Computed values

When trigonal Sn2Mg4S3Te3 (P3m1) is calculated with PBEsol, the average volume per atom is 23.4 Å^3/atom.
When rhombohedral La5SeP4 (R-3m) is calculated with r²SCAN, the average volume per atom is 28.1 Å^3/atom.